DFT results

transition-state theory on HSE06-D3(BJ)//r2SCAN+rVV10 gives bis(acetylacetonato)dicarbonylruthenium adsorbed on a full inhibitor layer of bis(dimethylamino)dimethylsilane (bound by SiMe2(NMe2)2 + H* → SiC4H12N* + C2H7N; 2.1 per nm²) on non-crystalline SiO$_2$ with 4.1 surface OH groups per square nanometer (in-plane cell area 1.45 nm², pressure of the gas 10 Pa) (remark: not checked against measurements; one patch of a glass that a learned potential made; the slab has a lower form; with estimated vibrations) a base-10 logarithm of the equilibrium fractional coverage of the intact adsorbate at 250 °C, without reactions of -7.6.
transition-state theory on optB88-vdW//r2SCAN+rVV10 gives triethylaluminium adsorbed on bare Ru(0001) (1.01 nm² cell, gas at 10 Pa) (remark: not checked against measurements) a base-10 logarithm of the equilibrium fractional coverage of the intact adsorbate at 250 °C, without reactions of 0.0.
transition-state theory on HSE06-D3(BJ)//r2SCAN+rVV10 gives tricarbonyl(trimethylenemethane)ruthenium adsorbed on a full inhibitor layer of bis(dimethylamino)dimethylsilane (bound by SiMe2(NMe2)2 + H* → SiC4H12N* + C2H7N; 2.0 per nm²) on β-Si3N4(0001) with 6.0 OH and 6.0 NH per nm² (1.50 nm² cell, gas at 10 Pa) (remark: not checked against measurements; the slab has a lower form; with estimated vibrations) a base-10 logarithm of the equilibrium fractional coverage of the intact adsorbate at 250 °C, without reactions of -10.0.
transition-state theory on r2SCAN+rVV10 gives tetrakis(ethylmethylamido)hafnium adsorbed on a full inhibitor layer of acetylacetone (enol) (bound by Hacac → C5H7O2* + ½ H2; 2.7 per nm²) on pristine W(110) (in-plane cell area 1.48 nm², pressure of the gas 10 Pa) (remark: not checked against measurements; with estimated vibrations) a base-10 logarithm of the equilibrium fractional coverage of the intact adsorbate at 250 °C, without reactions of -8.8.